HSE06 run on full-Heusler LiPd2Ge, relaxed using the r2SCAN functional (remark: the lattice has imaginary phonons at 295 K in one or more functionals) finished: ballistic conductance per unit area across the (001) plane = 0.961 ×10¹⁵ S/m², ballistic conductance per unit area across the (110) plane = 0.951 ×10¹⁵ S/m², ballistic conductance per unit area across the (111) plane = 0.965 ×10¹⁵ S/m²
r2SCAN + spin-orbit coupling run on CsCl-type AuZn, relaxed using the r2SCAN functional (remark: the lattice has imaginary phonons at 295 K in one or more functionals) finished: ballistic conductance per unit area across the (001) plane = 0.897 ×10¹⁵ S/m², ballistic conductance per unit area across the (110) plane = 0.881 ×10¹⁵ S/m², ballistic conductance per unit area across the (111) plane = 0.917 ×10¹⁵ S/m²